HfTiZnIn in P4mm by DFT-PBEsol => formation energy -0.2 eV/atom
InSiCN in P3m1 by DFT (LDA) => orientationally averaged effective hole mass (harmonic average) 0.537 mₑ